Calculated properties

Compound & Space group & Case & Functional & Remark & Result \\
\hline
CF adsorbed on OH-terminated amorphous HfO$_{2}$ (6.7 OH nm⁻²) & - & coverage 0.84 per nm², intact & rev-vdW-DF2//r2SCAN+rVV10 & not checked against measurements; one small patch, and a learned potential made the glass; at best metastable, as a reacted form is lower in r2SCAN+rVV10; a bond of the surface opens & adsorption energy (negative if bound) -2.47 eV \\
copper on Al sites in the RuAl(110) / Ti-terminated TiN(111) coincidence interface & - & substituting on the most open Al site, one solute atom per 1.64 nm², matched at 13:21 surface cells, rotated by 11.3°, TiN strained by 1.7% and -1.2% & r2SCAN & not checked against measurements; an idealized interface, with no sites tried inside the TiN & segregation energy relative to a substitutional site in bulk RuAl (negative = favorable segregation) -0.41 eV \\
methylated silica glass (SiCOH) with three Si atoms for every two methyl groups (simulation cell Si$_{27}$C$_{18}$O$_{45}$H$_{54}$) & - & one Kr atom & transition-state theory on PBE0-D3(BJ) on r2SCAN+rVV10 geometries & not checked against measurements; the glass is a bond-switching model; uncertain by an order of magnitude or more; a real film may be far more permeable; in some cells one of the path's saddles is unconfirmed, so the barrier may be too low & log₁₀[P/(mol m⁻¹ s⁻¹ Pa⁻¹)] for the dilute gas at 25 °C, 5-cell median -18.8; log₁₀[P/(mol m⁻¹ s⁻¹ Pa⁻¹)] for the dilute gas at 200 °C, 5-cell median -17.0; log₁₀[P/(mol m⁻¹ s⁻¹ Pa⁻¹)] for the dilute gas at 400 °C, 5-cell median -16.1 \\
bimolecular oxidative-addition reaction between Ir(CH$_{2}$CHCH$_{2}$)(CO)$_{3}$(g) and HCl(g) producing IrH(CH$_{2}$CHCH$_{2}$)Cl(CO)$_{3}$(g) & - & - & ωB97M-V//ωB97X-D3(BJ) & this method missed its lab check on transition metals' reaction enthalpies; the path may end in a higher isomer of the product & molar reaction enthalpy Δ$_{r}$H at T = 298 K -30.4 kJ mol⁻¹; Gibbs free energy of reaction at 100 °C and 1 bar 18.1 kJ mol⁻¹; Gibbs free energy of reaction at 200 °C and 1 bar 31.7 kJ mol⁻¹; Gibbs free energy of reaction at 300 °C and 1 bar 45.4 kJ mol⁻¹; Gibbs free energy of reaction at 400 °C and 1 bar 59.1 kJ mol⁻¹ \\
gaseous SnFCl & - & name: chlorofluorotin & PBE0-D3(BJ)//ωB97X-D3(BJ) & not checked against measurements & VIE 10.52 eV; adiabatic ionisation potential (AIP) 10.32 eV; electron affinity (vertical) 1.19 eV; adiabatic electron affinity E$_{ea}$ 1.38 eV; E(neutral) − E(anion) at the anion's equilibrium geometry 1.52 eV \\
cubic indium oxide & - & oxygen divacancy, net spin 1 μB at charge +3 and 0 μB at charge +2, in a metastable form at charge +3 & HSE06 & one charge is never the lowest (negative U); the pair isn't bound at some charges; such values missed their lab check & Franck–Condon shift d$_{FC}$ in charge state +3, from the geometry of charge state +2 0.71 eV; dimensionless Huang–Rhys coupling constant S for the defect relaxing in charge state +3 from its charge +2 geometry 27; 1D effective phonon energy ħΩ, charge +3, +3/+2 CCD 21 meV; Franck–Condon shift d$_{FC}$ in charge state +2, from the geometry of charge state +3 0.62 eV; dimensionless Huang–Rhys coupling constant S for the defect relaxing in charge state +2 from its charge +3 geometry 23; 1D effective phonon energy ħΩ, charge +2, +3/+2 CCD 20 meV \\
tetragonal (P42/nmc) ZrO2 with Y on 3.12% of the cation sites, Ga on 3.12% of the cation sites and compensating vacancies on 1.56% of the O sites & - & stress-free, one quasi-random Zr30YGaO63 cell & r2SCAN & not checked against measurements & calculated bandgap (counting any defect levels) 4.54 eV \\
gaseous CF3COF & - & name: trifluoroacetyl fluoride & ωB97M-V//ωB97X-D3(BJ) & - & O 2p component of the MO emptied upon vertical ionization 68 %; F 2p component of the MO emptied upon vertical ionization 19 %; C 2p component of the MO emptied upon vertical ionization 6 %; C 2s component of the MO emptied upon vertical ionization 4 %; r$_{rms}$ of the orbital vacated on vertical ionisation 1.4 angstrom \\
cyclo-SiSiSi adsorbed on Ru(0001) & - & - & optB88-vdW//rev-vdW-DF2 & the same calculation in rev-vdW-DF2 missed its lab check; an adsorbate's atoms are at most weakly bonded to each other & formation energy ΔE$_{f}$ with respect to gaseous SiH$_{4}$ and H$_{2}$ -3.30 eV \\
non-crystalline In–Ga–Zn oxide with [In]:[Ga]:[Zn] = 2:1:2 & - & O atom (bonded to 2 In, 1 Ga and 1 Zn; 3.68 Å from the defect) at interstitial H (charge +1; as a hydroxyl; nearest metals Ga at 2.3 Å, Ga at 2.5 Å, Zn at 2.7 Å, Ga at 3.3 Å and In at 3.3 Å) & LAK on r2SCAN geometries & such values missed their lab check; a learned potential made the glass; includes a lasting rearrangement of the glass & nuclear quadrupole coupling constant C_Q of ¹⁷O 2.14 MHz \\
gaseous CoOCl & - & name: chlorooxocobalt & PBE0-D3(BJ)//ωB97X-D3(BJ) & not checked against measurements & electron affinity (vertical) 2.67 eV; adiabatic electron affinity E$_{ea}$ 2.69 eV; E(neutral) − E(anion) at the anion's equilibrium geometry 2.78 eV \\
first transition state in the aqueous oxidation of the Si-Si bond of Si(SiH3)2(OH)-SiH3 (a cluster model of silicon) by HO2⁻ & - & 6 further explicit waters, etchant at 1 mol/L, multistep oxidation; at this point: Si-O forms & B3LYP-D4/C-PCM & - & Si(central)–Si(leaving) bond length 2.350 angstrom; magnitude of the imaginary wavenumber 99 cm⁻¹; silicon–oxygen separation along the forming bond 2.285 angstrom; angle between the forming bond and the leaving-group bond 82 degrees \\
Co_n cluster (n = 6) adsorbed on a 1T-phase HfS$_{2}$ monolayer & - & - & r2SCAN+rVV10 & this method missed its lab check; reactions weren't searched for, so a lower one may exist & energy of a surface-bond-breaking form relative to the ground-state intact form -0.64 eV \\
NiSi$_{2}$ (nickel disilicide) & Fm-3m, no. 225 & V_Ni-V_Si divacancy & r2SCAN + transition-state theory with r2SCAN vibrations & this method missed its lab check on diffusion in compounds; an unusually large prefactor, for which the harmonic approximation is untested & log10 of the defect diffusion coefficient in cm²/s at 300 °C -15.2 \\
rearranged form of bare C54-TiSi2(001), after adsorbing 0.6 H per nm² & - & removal of one surface atom as Ti(g), 1.57 nm² cell & rev-vdW-DF2//r2SCAN+rVV10 & not checked against measurements; an upper bound & removal energy of the most easily removed site found, with surface species providing any ligands 7.24 eV \\
Eu-doped tetragonal (P42/nmc) HfO$_{2}$ with Eu on 12.5% of cation sites and compensating vacancies on 3.12% of O sites & - & stress-free, one quasi-random Hf28Eu4O62 cell & r2SCAN+rVV10 & not checked against measurements; the tetragonal cell is distorted, and is tetragonal only on average & shortest cell edge in the pseudocubic setting 5.123 angstrom; length of the middle pseudocubic axis 5.123 angstrom; largest pseudocubic lattice parameter 5.143 angstrom \\